First-principles data

ordered Mg₀.₁₂₅Zn₀.₈₇₅Se (F-43m, no. 216), substitutional P impurity at the Zn site, ordered alloy, 24g site, CN = 4 (Se), mean bond 2.46 Å
functional: DD-RSH-CAM
ZPL (h⁺ capture at q = 0): 2.03 eV
E_rel (h⁺ capture at q = 0): 1.00 eV
average phonon energy ⟨ħω⟩ for hole trapping at a defect of charge 0: 13 meV
lower bound to the Huang-Rhys S factor for hole capture at a centre in charge state 0: 75.3
classical activation barrier to radiationless hole capture at a centre of charge 0: 0.26 eV
E_em (radiative h⁺ capture, initial charge 0): 1.03 eV

InAl3P4 (P-43m), vanadium (V, which isn't a vacancy) on In's site, an ordered alloy
functional: r2SCAN with HSE06 band edges
remark: this method missed its lab check on levels
ZPL (h⁺ capture at q = -1): 2.06 eV
E_rel (h⁺ capture at q = -1): 0.17 eV
average phonon energy ⟨ħω⟩ for hole trapping at a defect of charge -1: 38 meV
lower bound to the Huang-Rhys S factor for hole capture at a centre in charge state -1: 4.4
classical activation barrier to radiationless hole capture at a centre of charge -1: 5.32 eV
emission FWHM at 300 K for hole capture in charge state -1: 0.24 eV